Simulation summary

Formula & Space group & Case & Theory & Remark & Result \\
\hline
Hf2Mo3Ge4 & P21/c & (100) surface, 12.8 Å film & r2SCAN+D3(BJ) & - & WF 4.5 eV \\
YAgSe2 & P-3m1 & (11-20) surface, 12.1 Å film & r2SCAN+D3(BJ)-ATM & - & VBM depth below vacuum 5.4 eV \\
LuO2 & C2/m & (010)-oriented surface, 3.6 Å film & MACE-MPA-0 (machine-learned potential) & - & surface energy σ 1.3 J/m2 \\
Rh3Cu & R-3m & - & DFT (LDA) & doubtful: it includes the strain energy of another functional's geometry & formation energy 0.1 eV per atom \\
Pd13Ni2 & P-1 & - & DFT-r2SCAN & - & length of lattice vector a 4.742 angstrom; b lattice parameter 6.705 angstrom; length of lattice vector c 7.262 angstrom \\
In3GaN4 & R-3m & (11-20) surface, 4.8 Å film & optPBE-vdW & doubtful: it includes the strain energy of another functional's geometry & surface energy σ 1.6 J/m2 \\
NaScGe2O6 & C2/c & (001)-oriented surface, 10.7 Å film & r2SCAN+D3(BJ)-ATM & - & VBM depth below vacuum 6.2 eV \\
barium hexafluoronickelate(IV) (BaNiF6) & R-3m & (11-20)-oriented surface, 7.3 Å film & r2SCAN+rVV10 & - & calculated E_g 2.2 eV \\